First-principles data

According to LAK on r2SCAN geometries, an O atom (bonded to 1 Ga and 3 Zn; to 1 Ga and 2 Zn without the defect; 2.70 Å from the defect) at interstitial H (charge -1; as a hydroxyl; nearest metals Zn at 2.2 Å, Zn at 2.4 Å, Zn at 2.4 Å, Zn at 2.5 Å and Zn at 2.6 Å) in gallium zinc oxide (amorphous, 1 Ga per 2 Zn) (remark: such values missed their lab check; a learned potential made the glass; metals trap two of the electrons, and in HSE06 such forms are almost never as stable as charge +1; includes a lasting rearrangement of the glass) has a nuclear quadrupole coupling constant C_Q of ¹⁷O of -2.93 MHz.
According to harmonic transition-state theory on optB88-vdW//rev-vdW-DF2, SiCl4* → SiCl3* + Cl* on O-precovered, Si-terminated tetragonal WSi2(112) (2.4 O/nm²) (lateral cell area: 1.24 nm²) (remark: the same calculation in rev-vdW-DF2 missed its lab check on clean surfaces' barriers; the layer rearranges into a lower form than its reference; the layer has a lower arrangement that the search missed; counts from the reactant's rearranged layer; the top may be too high, as its layer is in a higher form than the reactant's) has a log10 of the forward rate coefficient in s⁻¹ at 200 °C of 2.4, a log10 of the forward rate coefficient in s⁻¹ at 300 °C of 4.2 and a log10 of the forward rate coefficient in s⁻¹ at 400 °C of 5.4.
According to LAK on r2SCAN+rVV10 geometries, 2H-WS2 (P63/mmc) with Cl on 1% of the S sites (3.7×10²⁰ cm⁻³) (bulk layered crystal, periodic array of neutral dopants, at the undoped r2SCAN+rVV10 lattice, site symmetry m, no spin-orbit coupling) (remark: not checked against measurements; another form is close in energy, and other methods may prefer it) has an rms electron–impurity matrix element times supercell volume at momentum transfer 0.79 Å⁻¹, 0.02 eV from the band edge of 43 eV Å³.
According to r2SCAN on r2SCAN+rVV10 geometries, a B atom (bonded to 3 C, and to O of the surface) of intact adsorbed BMe3 on bare, unpassivated (0001) surface of the α polymorph of Al2O3 (adsorption density 0.73 nm⁻²) has a Q_Bader of B (ground state) of 1.99 e, a Bader charge on B in the core-hole state, including the charge of the hole of 0.35 e and an increase in the adsorbate's Bader electron population with the core hole (an overestimate of the charge transfer) of 0.42.
At the r2SCAN+rVV10 level, HBr on clean InAs(110) (intact molecule, surface coverage 0.64 nm^-2) (remark: at best metastable, as a reacted form is lower in r2SCAN+rVV10) shows a shortest bond from adsorbate Br to surface In of 3.11 angstrom and a largest Br-H bond length change, adsorbed minus free molecule of 0.010 angstrom.
At the HSE level, Al on Hf's site next to W on Hf's site in monoclinic HfO2 in P21/c (charge -2, spin 3/2, about C1 symmetry, nucleus: O with 3 Hf at 2.07 to 2.12 Å, 2.8 Å from the atom with the most spin) shows a l = 1 component of the spin population in the atom's PAW sphere of 0.021 electrons.
According to rev-vdW-DF2, the TiSi2(131) surface step CH3CHCH2(ad) → CH3CHCH(ad) + H(ad) (Strukturbericht C54, Si/Ti-terminated, cell edges a < b < c) has a C-H separation at the saddle point for the dissociating bond of 1.58 angstrom, a transition-state imaginary-mode wavenumber with immobile slab atoms, sign dropped of 846 cm⁻¹, a net charge on the adsorbate at the saddle point (Bader partitioning) of -1.75 e and a ZPVE correction to the forward barrier height of -0.17 eV.
According to r²SCAN, a Zn atom (with a share of the trapped electrons; neighbours O at 2.05, 2.13 and 2.17 Å; nearest metal Zn at 2.60 Å; 1.56 Å from the defect) at an O vacancy (charge 0; the missing O was bonded to 4 Zn; nearest metals Zn at 1.5 Å, Zn at 1.6 Å, Zn at 1.7 Å, Zn at 2.9 Å and Zn at 3.2 Å) in amorphous indium gallium zinc oxide with an atomic ratio of In:Ga:Zn = 5:1:6 (remark: a learned potential made the glass) has a sphere-projected s population difference for the same atom (defective minus defect-free) of 0.10.
At the r²SCAN level, C on Si's site near the interface of SiO2 on 4H-SiC(1-100) (0.3 Å into the amorphous SiO2 from interface 1, at a site bonded to 1 C + 3 O) (remark: one site in one model; includes a wider rearrangement of the stack; involves a charge that breaks a bond of the interface's own; the same calculation in HSE06 missed its lab check) shows an Et − Ev (0/-2), 4H-SiC of 2.37 eV.
According to r2SCAN+rVV10, a shorted capacitor of polar (Pca21) ZrO2 (001) between N-ended MoN(0001) electrodes (8 cation planes thick, NiAs-type MoN strained to fit the film, abrupt single-domain model, polarization counted from cubic fluorite) (remark: this method missed its lab check; the electrode is strained by up to 7.6%; an electrode reconstructed; includes any change in the interface's bonding) has an n-type Schottky barrier for P away from the electrode relative to P toward it of -1.80 eV and a screening length λ_eff of -0.100 angstrom.
According to DD-RSH-CAM, Gd on Zr's site in monoclinic ZrO2 in P21/c (remark: this method missed its lab check) has a most positive thermodynamically stable charge state of 1 e and a lowest stable defect charge state of -1 e.
According to r²SCAN, F on O's site in amorphous In-Zn oxide (In:Zn = 1:1) (at an O site originally bonded to Zn at 1.97 Å, In at 2.17 Å, In at 2.17 Å, In at 2.22 Å, Fermi level at the conduction band minimum, against ½F2 and ½O2) (remark: a learned potential made the glass; not checked against measurements; one site in one model) has a ΔEf (charge +1) of -1.89 eV.
At the r²SCAN level, an O atom (bonded to 1 In and 2 Ga; 2.81 Å from the defect) at interstitial H (charge +1; as a hydroxyl; nearest metals Ga at 2.5 Å, In at 2.9 Å, In at 2.9 Å, Ga at 3.0 Å and Ga at 3.2 Å) in indium gallium oxide (amorphous, 1 In per 2 Ga) (remark: such values missed their lab check; a learned potential made the glass; the structure isn't a minimum in HSE06) shows a nuclear quadrupole coupling constant C_Q of ¹⁷O of 5.42 MHz and an electric-field-gradient (EFG) asymmetry η of 0.70.
At the r2SCAN+rVV10 level, the reaction N-H* + SiMe(OMe)3 → N-SiMe(OMe)2* + MeOH (first ligand exchange) on β-Si3N4(0001) surface with 6.0 NH2/nm² and 6.0 NH/nm² (lateral cell size 1.50 nm²) shows a ZPE contribution to Ea (from the adsorbed state) of -0.09 eV, a ZPE(TS) − ZPE(separated reactants) of -0.08 eV, a zero-point correction to the adsorption energy of the unreacted molecule of 0.01 eV and a ZPE contribution to ΔE_rxn (separated products relative to separated reactants) of -0.05 eV.
At the r²SCAN level, a (10-10) slab of trigonal Pd2Al3 in P-3m1, trigonal (D513 structure, 18.2 Å slab, cut between atomic planes 1.22 Å apart, with Al outermost on one side and Pd and Al on the other, reconstructed in a cell of 5.16 × 8.43 Å, on the side cut with Al outermost, for the Al atom 1.45 Å below the outermost atom) shows a partial charge from Bader analysis of 1.42 e and a nearest Al–Pd separation of 2.527 angstrom.
At the r2SCAN+rVV10 level, ferroelectric orthorhombic (Pca2_1) Hf0.5Zr0.5O2(001) sandwiched between short-circuited Nb(001) electrodes (tFE = 8 cation layers, cation-ordered, Nb (bcc) strained to the FE, abrupt interfaces, single domain, P referenced to Fm-3m fluorite) (remark: not checked against measurements) shows a second in-plane principal strain ε2 of the electrode lattice-matched to the film (tension positive) of -3.4 % and a first principal strain ε1 of the electrode lattice-matched to the film (tension positive) of 0.7 %.
At the optB88-vdW//rev-vdW-DF2 level, the reaction Ir(MeCp)(cod)* → Ir(cyclo[CCH2CH2CHCHCH2CH2CH])(MeCp)* + H* on Ir(111) precovered with 3.7 NH per nm² (1.61 nm² cell, cod: 1,5-cyclooctadiene) (remark: the same calculation in rev-vdW-DF2 missed its lab check on clean surfaces' barriers; the layer has a lower arrangement that the search missed; the search may have missed a lower arrangement of the layer; it binds differently on the clean surface; the clean surface's value is doubtful) shows an ETS(covered) − ETS(clean), both relative to the gas phase of 0.70 eV.
At the ωB97X-D3(BJ) level, gaseous CrO2Et2⁻ (doublet, anion of: diethyldioxochromium) shows a r(Cr-O) (center to ligand) of 1.594 angstrom, a r(Cr-C) (center to ligand) of 2.026 angstrom, a θ_C-Cr-C of 96 degrees, a carbon–chromium–oxygen angle of 108 degrees and a θ_O-Cr-O of 125 degrees.
At the HSE06 on r2SCAN+rVV10 geometries level, a bilayer of GaSe-type GaInS2 (S-Ga-In-S from the bottom) on GaSe in AbbA CaaC stacking (sites lettered from the bottom, anions in capitals, strained to a common lattice) (remark: not checked against measurements) shows a computed band gap of 2.3 eV.
According to optB88-vdW//rev-vdW-DF2, the reaction Ru(C2H5)F4* → RuF4* + C2H5* on Al/Ru-terminated RuAl(110) (remark: the same calculation in rev-vdW-DF2 missed its lab check; only an estimate, as no saddle converged) has a transition-state energy relative to the adsorbed reactant of 1.35 eV.
According to r2SCAN ΔSCF, the O-Zr pair (O_{i}–Zr_{Y}) in cubic Y2O3 in Ia-3, cubic (charge +1, on the Y site with 6 O at 2.25 to 2.33 Å, atom: Zr with 7 O at 2.12 to 2.22 Å, part of the defect) (remark: such values missed their lab check, which had only other elements) has a ΔEB(Zr 3d) relative to Zr_Y (q = +1) of -0.11 eV, an initial-state Zr 3d binding-energy shift with respect to the Zr_Y defect with charge +1 of -0.11 eV and a final-state screening term in ΔEB(Zr 3d) relative to Zr_Y(q = +1) of 0.00 eV.
According to B2GP-PLYP-D3(BJ)//ωB97X-D3(BJ), the gas-phase dissociation MnCp(CO)2(OH2) → MnCp(CO)2 + H2O (remark: not checked against measurements; a ground state's spin is unsure; spin-contaminated) has a BDE(0 K) of 1.25 eV.
According to RPBE//rev-vdW-DF2, the reaction Hf(NH)I* + H* → Hf(NH)* + HI* on Hf/N-terminated HfN(100) (remark: freeing the products takes more than this barrier; probably too high; only an estimate, as no saddle converged; a reactant or product has no intact minimum) has a barrier height from the separately adsorbed reactants of 3.22 eV.
According to r2SCAN+rVV10, the reaction Co(C5H5)(CO)* → Co(C5H5)* + CO* (further dissociation; following CoCp(CO)2 → Co(C5H5)(CO)* + CO*; the grafted Co is bonded to three Pt of the surface) on bare Pt(111) (1.07 nm² cell) (remark: its electronic state is in doubt) has a Bader atomic charge Q(Pt) of the reacting atom in the transition-state structure of -0.16 e, a Bader atomic charge Q(Co) of the reacting atom in the transition-state structure of 0.71 e and a Bader atomic charge Q(C) of the reacting atom in the transition-state structure of 1.07 e.
At the ωB97M-V//ωB97X-D3(BJ) level, an intermediate of the gas-phase ligand exchange Ta((CH3)3CN)(N(CH3)2)3 + SiH2Cl2 → Ta((CH3)3CN)(N(CH3)2)2Cl + SiH2ClN(CH3)2 (spin multiplicity 1, containing both the breaking and the forming bonds) (remark: not checked against measurements) shows a H_rel (298 K, separated reactants as zero) of -40.4 kJ/mol.
According to LAK on r2SCAN geometries, an In atom (neighbours O at 2.14, 2.16, 2.25 and 2.27 Å; nearest metal Ga at 3.06 Å; 2.02 Å from the defect) with the most spin in its sphere at an O vacancy with one H 3.7 Å away (charge 0; as H on metal; the missing O was bonded to 2 In and 1 Ga; the metals nearest to the vacant site are In at 2.0 Å, Zn at 2.2 Å, Zn at 2.6 Å, Zn at 2.7 Å and Ga at 2.9 Å) in amorphous InGaZnO4 (cooled at 270 K/ps) (remark: a learned potential made the glass; it may ionize in a larger cell) has an atomic s spin population ρs in the PAW sphere of 0.199 electrons, a p contribution to the atom's net spin in its projector augmented-wave (PAW) sphere of 0.070 electrons and a spin-up minus spin-down d occupation in the atom's PAW sphere of -0.003 electrons.
At the G0W0@ωB97X-D3(BJ)//ωB97X-D3(BJ) level, gaseous Hf(GeH3)Cl3 (name: trichloro(germyl)hafnium) (remark: not checked against measurements) shows an ionisation energy of occupied level 7, counted from the highest, degenerate levels grouped of 14.2 eV, an ionisation energy of occupied level 8, counted from the highest, degenerate levels grouped of 18.0 eV and an ionisation energy of occupied level 9, counted from the highest, degenerate levels grouped of 25.1 eV.
At the r²SCAN level, Cl trapped at a vacancy of Ta in TaSi2 in P6222 (Cl next to 5 Si and 1 Ta) shows a Bader charge on Cl of -0.91 e and a chlorine atomic volume V from Bader partitioning of 16.3 Å^3.
According to ωB97X-D3(BJ), the product complex of the gas-phase ligand exchange Cu(iPr-amd) + Al(C2H5)3 → Cu(C2H5) + Al(iPr-amd)(C2H5)2 (singlet; iPr-amd: N,N'-diisopropylacetamidinate) has a S − ΣS(free reactants) at 298 K, 1 bar of -210.1 J/(mol K), an additional inter-reactant Cu–Al bond distance of 2.46 angstrom, a Cu-Al Mayer bond order (extra bond between the reactants) of 0.23, an additional inter-reactant Cu–C bond distance of 2.09 angstrom, a Cu-C Mayer bond order (extra bond between the reactants) of 0.45 and an additional inter-reactant Cu–H bond distance of 1.97 angstrom.
According to r2SCAN-D4/SMD//B3LYP-D4, neutral aqueous hydrolysis of Si(OH)F2–GeH3 (a cluster mimicking SiGe) at the Si–Ge bond (3 additional explicit water molecules, pure water, associative mechanism) (remark: this method missed its lab check) has a relative Gibbs energy of the pre-reactive complex (25 °C, separated reactants as zero) of 7.8 kJ/mol, a first transition-state Gibbs energy referenced to infinitely separated reactants (silicon–oxygen bond formation and 2 hydrogen transfers, 25 °C) of 36.1 kJ/mol, a Gibbs free energy of the first intermediate (adduct) relative to the separated reactants at 25 °C of 20.6 kJ/mol, a ΔG‡(TS2) with respect to the separated reactants for Si–Ge bond scission at 25 °C of 58.0 kJ/mol, a Gibbs energy of the 2nd intermediate with respect to the infinitely separated reactants at 25 °C (bond ruptured, new group attached to the centre) of 35.9 kJ/mol and a Gibbs free energy of the product complex relative to the separated reactants at 25 °C of -92.8 kJ/mol.
According to HSE06-D3(BJ)//r2SCAN+rVV10, the etch step (*C)3CH + HCl(g) → (*C)3CCl + H2(g) (HCl replacing H) on H-saturated diamond(111) with every topmost C atom capped by one H (0.88 nm² slab model) (remark: r2SCAN+rVV10 missed its lab check on barriers; the saddle may be that of another motion) has an energy barrier from the adsorbed reactants to the transition state of 3.12 eV, a transition-state energy relative to the separated reactants of 2.96 eV, a reverse activation energy relative to the adsorbed products of 2.34 eV and an overall energy barrier (largest increase from any state to a subsequent one, including desorption) of 3.12 eV.
At the HISS level, the Na-Ge pair (Na_{i}–Ge_{Si}) in α-quartz SiO2 in P3221, trigonal (total spin moment of 0 μB in the +1 charge state and 1 μB in the 0 charge state, with a metastable structure in the +1 charge state) (remark: one charge is never the lowest (negative U); from an extrapolated curve; such values missed their lab check) shows a relaxation energy in charge state 0, from the equilibrium geometry of charge state +1 of 3.59 eV.